{"formula": "2H-tungsten diselenide", "sg": "#194", "case": "Ta at the W position paired with O at the Se position, 2H polytype, at the measured lattice, charge -1, Cs symmetry, local vibrational mode: the 4th highest of 4, mostly of atoms other than the defect's O, in a phonon gap", "xc": "r2SCAN", "remark": "its lab check passed, but had no case like this", "vibrational frequency in the harmonic approximation [cm^-1]": 159}
{"formula": "adsorbate-free Ge(001)-(2x1)", "case": "band of the Si-C stretch of CH3 bonded to Si (mixed with the wag of SiH2 bonded to C and Ge; one mode per cell) at the reacting site after the step SiH3CH3(g) → SiH2CH3* + H* (at the two atoms of one dimer (bare Ge and bare Ge)), supercell cross-section 2.6 nm²", "xc": "rev-vdW-DF2", "remark": "the product may have lower forms", "vibrational frequency in the harmonic approximation [cm^-1]": 682}
{"formula": "cubic scandia", "sg": "#206", "case": "H interstitial paired with Zr at the Sc position, charge 0, C1 symmetry, local vibrational mode: the 3rd highest of 3", "xc": "RPBE at r2SCAN's lattice", "harmonic wavenumber for a supercell of 80 lattice sites with single-k-point sampling [cm^-1]": 836}
{"formula": "β-Si₃N₄(0001) with OH and NH coverages of 6.0 and 6.0 nm⁻²", "case": "band of the antisymmetric N-C stretch of CH3 bonded to N (3 modes per cell) at the reacting site after the step O-H* + Hf(NMe2)4 → O-Hf(NMe2)3* + HNMe2, supercell cross-section 1.5 nm²", "xc": "PBEsol", "remark": "such values missed their lab check in r2SCAN+rVV10; the product may have lower forms", "intensity-weighted harmonic frequency ΣI_iω_i/ΣI_i [cm^-1]": 1177}
{"formula": "SiO₂ (amorphous, surface OH: 4.1 nm⁻²)", "case": "band of the torsion of CH3 bonded to C (mixed with the Hf-N stretch of N bonded to two C and Hf; one mode per cell) at the reacting site before the step (O)2Hf(NEtMe)2* + H2O → (O)2Hf(NEtMe)(OH)* + HNEtMe (earlier: Hf(NEtMe)4 binds at O-H and loses NEtMe as HNEtMe, then the grafted group loses NEtMe as HNEtMe to another O-H), supercell cross-section 1.5 nm²", "xc": "rev-vdW-DF2", "remark": "such values missed their lab check in r2SCAN+rVV10; one small patch, and a learned potential made the glass; less sure, as it couples to atoms that were held", "vibrational frequency in the harmonic approximation [cm^-1]": 295}
{"formula": "zinc-blende GaAs", "sg": "F-43m", "case": "C on As's site next to Se on As's site, charge 0, Cs symmetry, local vibrational mode: the 2nd highest of 3", "xc": "HSE06 at r2SCAN's lattice", "harmonic wavenumber for a supercell of 64 lattice sites with single-k-point sampling [cm^-1]": 585}
{"formula": "cubic zinc sulphide", "case": "H interstitial paired with Ag at the Zn position, charge 0, C3v symmetry, local vibrational mode: the highest of 4, mainly a stretch of S-H", "xc": "HSE06 at r2SCAN's lattice", "harmonic wavenumber for a supercell of 64 lattice sites with single-k-point sampling [cm^-1]": 2504}
{"formula": "hexagonal La2O3", "sg": "P-3m1", "case": "F on O's site next to Si on La's site, charge 0, at a 4-fold site of O, C1 but nearly Cs symmetry, local vibrational mode: the highest of 2", "xc": "PBEsol at r2SCAN's lattice", "remark": "its lab check passed, but had no case like this", "vibrational frequency in the harmonic approximation [cm^-1]": 630}